First-principles data

Br6 Cd1 Cr1 K1 [P312, trigonal]
functional: PBEsol
largest spin moment on one atom: 2.877 μB
magnetocrystalline anisotropy (positive for an easy axis): 0.000 meV/atom
magnetocrystalline anisotropy per volume (positive for an easy axis): 0.001 MJ/m³
orbital moment of the most magnetic element: 0.019 μB

Cd1 O5 Pt1 Sr2 [Immm, orthorhombic]
functional: HSE06
calculated smallest direct gap: 2.015 eV

Co1 Ir4 Ta3 [P4/mmm, tetragonal], at the lattice parameters of Ta$_3$Ir$_4$Al
functional: PBEsol+DMFT
largest lasting moment of a d shell in the paramagnet: 1.447 μB
largest instantaneous moment of a d shell: 1.874 μB
mass enhancement of the quasiparticles: 2.158

Bi2 S1 Sb2 Te5 [R3m, rhombohedral], uniaxial strain ∥ [11-20]: +1%
functional: rev-vdW-DF2
remark: doubtful: the gap is so narrow that the bands may be inverted
hole mass (harmonic mean over directions): 0.148 m_e